crystal & space group & method & mean distance from the F site to its first shell of neighbours [Å] \\
\hline
HfZrCl4F4 & P2 & PBE+D3(BJ) & 2.052 \\
CsGeFI$_{2}$ & Pm, #6 & PBEsol & 1.851 \\